Computed values

* AgAu2Ca2In3Y (Amm2): GGA-PBEsol (remark: without LO-TO splitting) top optical phonon 187 cm⁻¹
* CGaNb2 MAX phase, Al-on-Ga substitution (AlGa), 1 of 8 replaced: TM density of states within about 0.4 eV of the Fermi level 0.392 states/eV per atom
* C15 Cr2Nb, As-on-Cr substitution (AsCr), 1 of 16 replaced: MS1 substitution energy -1.79 eV
* Be2CuGaTe4 (I-42m), Pd substituting for Cu, 1 in 4: LDA (remark: doubtful) net spin moment of the cell 0.001 μB, largest spin moment on one atom 0.000 μB
* BiF6Rb(11-20) surface (R-3), film thickness 7.8 Å: TM computed band gap 3.63 eV
* B2Mo3 (P4/mbm): r²SCAN lattice constant a 6.012 Å, lattice constant c 3.156 Å [observed: a = 6, c = 3.15 Å (U3Si2 type)]
* Au3FrRb2 (P4/mmm), neutral Fr-site vacancy (VFr), supercell size: 24 atoms: HSE06 computed widest gap near the Fermi level 0.244 eV, computed gap between filled and empty levels 0.000 eV
* GeN4Sn2 (Imma): HSE06 (remark: doubtful: it includes the strain energy of another functional's geometry) energy of mixing from Ge3N4 and Sn3N4 in the Fd-3m structure 58.15 meV/atom